First-principles data

Calculations on W<sub>3</sub>CsO<sub>9</sub> (space group P6/mmm) with r²SCAN+rVV10 yield a mass density of 7.64 g/cm³, an energy relative to competing phases of -19 meV per atom, a cohesive energy of 6.40 eV atom⁻¹ and a N(E<sub>F</sub>) of 0.11 per eV per atom. With r²SCAN, we obtain for Ti2NbRe (space group F-43m) a mass density of 9.47 g/cm³, a cohesive energy of 6.07 eV atom⁻¹ and a N(E<sub>F</sub>) of 0.569 per eV per atom. Calculations on SrUO<sub>4</sub> (strontium uranate) (space group R-3m) with r²SCAN yield a mass density of 7.86 g/cm³ and a cohesive energy of 6.55 eV atom⁻¹. With r²SCAN+rVV10, we obtain for Lu3C4I2 (space group C2/m) a mass density of 7.84 g/cm³, an energy relative to competing phases of 63 meV per atom, a cohesive energy of 6.01 eV atom⁻¹ and a N(E<sub>F</sub>) of 0.18 per eV per atom. Experimentally, GaTeCl (phase not stated) has a density of 4.17 g/cm³. Calculations on GaTeCl (space group P1) with r²SCAN+D4 yield a mass density of 4.34 g/cm³ and an energy relative to competing phases of 18 meV per atom. Calculations on Bi<sub>2</sub>MgBa (space group I4/mmm) with r²SCAN+rVV10 yield a mass density of 7.08 g/cm³, an energy relative to competing phases of -15 meV per atom, a cohesive energy of 3.10 eV atom⁻¹ and a N(E<sub>F</sub>) of 0.18 per eV per atom. With r²SCAN, we obtain for Rb3TbF6 (space group R3) a mass density of 4.10 g/cm³ and an energy relative to competing phases of 29 meV per atom. Calculations on CaNaAs (space group F-43m) with r²SCAN yield a mass density of 2.77 g/cm³, an energy relative to competing phases of -40 meV per atom and a cohesive energy of 3.06 eV atom⁻¹.